First-principles data

Q: What does r2SCAN+rVV10 give for TiPt2Al5 (#10)?
A: The density of states within about 0.2 eV of the Fermi energy is 0.482 states/eV per atom.

Q: What does EV93 give for TiRhCoTl (#119) (lattice fixed to that of TiRhCoCd)?
A: The density of states within about 0.2 eV of the Fermi energy is 0.425 states/eV per atom, the mean Fermi velocity ⟨vF⟩ is 3.547 10⁵ m/s, the spin polarization ratio near the Fermi energy is 76.11 % and the maximum local spin moment is 1.040 μ_B.

Task: estimate the r2SCAN-L result for SrIrNi (#74) (-0.8% uniaxial deformation along [100]).
Answer: density of states within about 0.2 eV of the Fermi energy 0.707 states/eV per atom

Q: What does r²SCAN give for Cu7Si2 (P-3m1)?
A: The density of states within about 0.2 eV of the Fermi energy is 0.231 states/eV per atom.

Q: What does SCAN+rVV10 give for Ti2NbGa2 (P4/mbm)?
A: The density of states within about 0.2 eV of the Fermi energy is 0.933 states/eV per atom.

Q: What does HSE06 give for SnNS3 (#148) (uniaxial ε_[11-20] = -3.6%, ε⊥ = 0)?
A: The density of states within about 0.2 eV of the Fermi energy is 0.134 states/eV per atom.

Task: estimate the PBEsol result for Mn8Al (#139).
Answer: density of states within about 0.2 eV of the Fermi energy 1.476 states/eV per atom, spin polarization ratio near the Fermi energy 52.17 % and maximum local spin moment 1.319 μ_B

Task: estimate the vdW-DF-cx result for Pt4Ag3 (I4/mmm).
Answer: density of states within about 0.2 eV of the Fermi energy 1.021 states/eV per atom

Task: estimate the r²SCAN result for Ti3PO2 (#164).
Answer: density of states within about 0.2 eV of the Fermi energy 0.709 states/eV per atom

Task: estimate the HSE06 result for Ag2CuSnS4 (I-42m).
Answer: density of states within about 0.2 eV of the Fermi energy 0.460 states/eV per atom

Task: estimate the WC result for W3Sn (Pm-3n).
Answer: density of states within about 0.2 eV of the Fermi energy 0.500 states/eV per atom

Task: estimate the HSE06 result for SrAu3Ga2 (#191).
Answer: density of states within about 0.2 eV of the Fermi energy 0.347 states/eV per atom